Computed values

We ran GGA-PBE on TaNbCo6 (No. 38) and found that its lattice constant a is 4.145 Å, its lattice constant b is 5.163 Å, its lattice constant c is 8.944 Å, its density is 10.89 g/cm³, its mean distance to the nearest neighbour is 2.481 Å and its mean distance from Nb to its 12 nearest neighbours is 2.590 Å.
Experimentally, LiGaSe2 (Pna21) has a density of 4.24 g/cm³ (single crystal, calculated from X-ray cell). When LiGaSe2 (No. 8) is calculated with GGA-PBEsol, the density is 4.212 g/cm³, the mean distance to the nearest neighbour is 2.384 Å and the mean distance from Se to its 4 nearest neighbours is 2.473 Å.
When a P substitutional on Se (P_Se) (next to 3 Mo) in WMo3S6Se2 (No. 156) (16.7% P-doped) is calculated with PBE+D3(BJ), the lattice constant a is 3.182 Å, the lattice constant c is 24.21 Å, the mean distance from the doped site to its 3 nearest neighbours is 2.417 Å and the change in volume per atom is -1.109 %.
When a free-standing 2D crystal of In4Ga2TeSe5 is calculated with HSE, the calculated band gap is 2.02 eV.
When ScAlO3 (perovskite, Pnma) is measured, the longitudinal speed of sound is 10.08 km/s (isotropic aggregate value) and the transverse speed of sound is 5.72 km/s (isotropic aggregate). We ran SevenNet-l3i5 (machine-learned potential) on ScAlO3 (No. 161) and found that its elastic constant C44 is 95.62 GPa, its Poisson's ratio (Hill average) is 0.279, its longitudinal speed of sound in a polycrystal is 8.885 km/s, its transverse speed of sound in a polycrystal is 4.920 km/s and its elastic Debye temperature is 756.2 K.
As measured, Si0.5Ge0.5 (alloy, amorphous) has an optical gap of 1.43 eV (film, hydrogenated a-Si,Ge:H, about 50 at.% Ge, magnetron sputtered, Tauc plot). We ran PBE0@PBE on SiGe (No. 166) and found that its calculated widest gap near the Fermi level is 1.551 eV and its calculated gap between filled and empty levels is 1.551 eV.
As measured, SiO2 (quartz, P3121) has a mean surface energy of 0.78 J/m² (powder). When the (0001) surface of alpha-quartz SiO2 (P3221) (9.1 Å film) is calculated with LDA (remark: doubtful: it includes the strain energy of another functional's geometry), the surface energy is 2.54 J/m2.
We ran r2SCAN+rVV10 on a Zr substitutional on Bi (Zr_Bi) in a sheet of GeBiInTe4 (biaxially strained in plane by +1%, doped at 1 in 4) (remark: doubtful) and found that its net spin moment of the cell is 0.333 μB and its largest spin moment on one atom is 0.037 μB.